1. Si-monolayer-covered Ge(001)-(2×1), H-terminated except at the reaction site, reaction Cl* + H* → HCl(g) (recombinative desorption) with one atom from each of two neighbouring top atoms that aren't dimerised (SiH-Cl and SiH-H), 2.56 nm² supercell: transition-state theory on ωB97M-V//r2SCAN+rVV10 (remark: r2SCAN+rVV10 missed its lab check on barriers; a lower path may exist) log10[k(300 °C)/s⁻¹] -7.9, log10[k(400 °C)/s⁻¹] -4.8, log10[k(500 °C)/s⁻¹] -2.5
2. H/Si(111) at a coverage of one H on every top-layer Si atom, etch step (*Si)SiH2F + HF(g) + H2O(g) → *SiH + H2O(g) + SiH2F2(g) (HF breaking the last Si-Si back bond, with H2O as the proton's relay), cell area 1.15 nm²: transition-state theory on HSE06-D3(BJ)//r2SCAN+rVV10 (remark: r2SCAN+rVV10 missed its lab check on barriers) log₁₀ of the surface reaction rate constant k (s⁻¹) from the adsorbed state at 25 °C -7.9, log₁₀ of the surface reaction rate constant k (s⁻¹) from the adsorbed state at 250 °C -0.4, log₁₀ of the surface reaction rate constant k (s⁻¹) from the adsorbed state at 600 °C 3.5
3. α-cristobalite SiO2(101) terminated by 4.9 non-geminal single silanol groups per nm², reaction O-WCl4* + AlHMe2 → O-WHCl3* + AlMe2Cl (ligand swap with a co-reactant; following O-H* + WCl5 → O-WCl4* + HCl; the grafted W is bonded to one O and one OH of the surface), 1.63 nm² supercell: transition-state theory on rev-vdW-DF2//r2SCAN+rVV10 (remark: not checked against measurements; the products lie above the transition state) log10 k (s⁻¹) for barrier crossing from the adsorbed state, 100 °C 9.6, log10 k (s⁻¹) for barrier crossing from the adsorbed state, 200 °C 10.1, log10 k (s⁻¹) for barrier crossing from the adsorbed state, 300 °C 10.5, log10 k (s⁻¹) for barrier crossing from the adsorbed state, 400 °C 10.7